At the RPBE//rev-vdW-DF2 level, the elementary step CHCHCCH* + * → CHCCHC* + H* on Ru(10-11) shows an activation barrier relative to the adsorbed reactant of 0.52 eV. At the optB88-vdW//rev-vdW-DF2 level, the elementary step MoOBr* + * → MoO* + Br* on Mo(111) (remark: the same calculation in rev-vdW-DF2 missed its lab check) shows an activation barrier relative to the adsorbed reactant of 0.39 eV. According to RPBE//rev-vdW-DF2, the reaction CHNH* → HCN* + H* on Si-terminated ZrSi2(021) (axes c < a < b) has an activation barrier relative to the adsorbed reactant of 1.29 eV. According to r²SCAN+rVV10//rev-vdW-DF2, the reaction Sc(Me-amd)* → Sc* + Me-amd* on Sc/Si-terminated ScSi(010) (axes c < a < b) (Me-amd: N,N'-dimethylacetamidinate) (remark: the same calculation in rev-vdW-DF2 missed its lab check; the program warned about an electronic state) has an activation barrier relative to the adsorbed reactant of 1.52 eV. According to optB88-vdW//rev-vdW-DF2, the elementary step cyclo[CH2CH2CH2CH2CH2CH2CH2CH2]* → cyclo[CH2CH2CH2CH2CH2CH2CH2CH]* + H* on the Cu(111) surface (remark: the same calculation in rev-vdW-DF2 missed its lab check) has an activation barrier relative to the adsorbed reactant of 1.62 eV and a saddle-point energy with respect to the gaseous reactant of 0.84 eV. At the rev-vdW-DF2 level, CH3CH(CH3)CH3(ads) → CH3CH(CH2)CH3(ads) + H(ads) on Al-terminated Al3Ti(110) (remark: this method missed its lab check) shows an activation barrier relative to the adsorbed reactant of 1.69 eV and a saddle-point energy with respect to the gaseous reactant of 1.35 eV. According to rev-vdW-DF2, the reaction SiCl3* → SiCl2* + Cl* on Mo/Si-terminated tetragonal MoSi2(110) (remark: this method missed its lab check) has an activation barrier relative to the adsorbed reactant of 0.05 eV. According to optB88-vdW//rev-vdW-DF2, the elementary step *SiCl2N(C(CH3)(NCH(CH3)2))(CH(CH3)2) → *SiCl2 + *iPr-amd on the Si termination of NiSi2(111) (iPr-amd: N,N'-diisopropylacetamidinate) (remark: the same calculation in rev-vdW-DF2 missed its lab check) has an activation barrier relative to the adsorbed reactant of 0.91 eV.